DFT results

| Crystal | Space group | Case | Functional | Result |
|---|---|---|---|---|
| ordered Mg0.2Zn0.8O | Immm | (010)-oriented surface, t_film = 4.3 Å | HSE06 | valence band maximum below the vacuum level 5.85 eV |
| Ni3Si | Pm-3m | Bi substituting for Si, 1 in 8 | r2SCAN | unit-cell edge length a 3.508 Å; average distance from the impurity site to the 12 nearest atoms 2.592 Å; relative change in mean atomic volume 3.804 % |